Simulation summary

We ran HSE06, with r²SCAN's spin-orbit correction on ZnSiSe3 [No. 122] (wavelength: 355, thickness: 2000, diameter: 50, bias: 3, gap: HSE06, bands: semilocal) and found that its calculated photodiode band gap is 3.04 eV. When PdGa2Te4 [I4/m] is calculated with r²SCANh, the atomic volume is 30.0 Å^3/atom. When Ta3ReC2 [No. 99] is calculated with r²SCAN, the total magnetic moment per atom is 0.00 μB/atom. We ran HSE06 on CF4 [No. 217] and found that its calculated smallest valence-to-conduction band separation at the same k-point is 12.37 eV. We ran r²SCAN on the (01-13) surface of CeCdN2 [P3m1] (remark: may be polar) and found that its surface energy per unit area is 1.19 J m⁻². When TlBO2 [R-3c] is calculated with r²SCAN, the G-modulus is 8 GPa and the modulus of elasticity is 23 GPa. When Zr4Al3C6 [No. 194] is calculated with r²SCAN, the ΔH_f is -0.74 eV per atom. When ErYSe2 [No. 123] is calculated with PBEsol, the intrinsic resistivity at 300 K is 28.7 μΩ cm.